| formula | space group | case | functional | remark | result |
|---|---|---|---|---|---|
| HfZrMoIr(110) surface | F-43m | 9.2 Å film | r²SCAN+SOC | doubtful: it includes the strain energy of another functional's geometry | E_surf 2.42 J/m^2 |
| Y3AuAl3Si2(10-10) surface | P-62m | 6.0 Å film | DFT (r2SCAN) | - | E_surf 1.17 J/m^2 |
| Sc8Se7N | I4/mmm | far pair | DFT-PBEsol | doubtful: the cell's symmetry or starting geometry may have kept it from a lower structure | pair interaction energy E_int (negative values indicate attraction) 0.650 eV |
| LiYS2 | R-3m | - | DFT-PBEsol | - | B_0 52 GPa |
| ZrNiCuZn | F-43m | Mn substituting for Ni, 1 in 8 | PET-OMat-S (machine-learned potential) | - | substitution energy 1.32 eV |
| NbAl2 | P2/m | - | DFT (r2SCAN) | - | lattice parameter along the a axis 3.935 angstrom; cell length b 3.922 angstrom; c 6.546 angstrom; theoretical density 5.063 g cm⁻³; ⟨d_NN⟩ 2.697 angstrom; average distance d_avg from Nb to the 12 nearest atoms 2.856 angstrom |
| Ni5AlSe2 | I4/mmm | - | DFT (LDA) | - | average DOS within approximately ±0.4 eV of the Fermi level 0.551 states/eV per atom |
| In2HfO5 | Cmcm | - | r²SCAN+D3(BJ) | - | conduction-band effective mass 0.34 mₑ |
| MoRu2Ni2 | I4mm | W_Mo, 1 in 5 | PBEsol+DMFT | - | long-time d-shell moment in the paramagnet (maximum over sites) 0.260 μ_B; largest instantaneous d-shell moment m_inst 1.759 μ_B |
| Ta2VO6 | P42/mnm | Se substituting for O (site 2 of 2), 1 in 24 | HISS | not the ground state | computed largest gap near E_F 1.963 eV; computed HOMO-LUMO gap 1.963 eV; M_tot per cell 12 μ_B; largest on-site spin moment 2.410 μ_B |
| GeSi12C3 | Cm | - | v2-sregTM | - | average DOS within approximately ±0.4 eV of the Fermi level 0.137 states/eV per atom |
| CaTi2Ir2 | I4/mmm | V_Ca⁰, 25-atom cell | DFT (r2SCAN) | - | mean outward relaxation of the nearest neighbours around the defect 0.004 angstrom; maximum displacement of a host atom from its unrelaxed position 0.048 angstrom |